## low-density amorphous InGaZnO4 (4.75 g/cm³), In atom (bonded to 4 O at 1.98 to 2.12 Å), pristine, quenched model 4
HSE06 on r2SCAN geometries results
remark: such values missed their lab check, which had only other elements; a learned potential made the glass
¹¹⁵In NMR quadrupolar coupling parameter C_Q: -347 MHz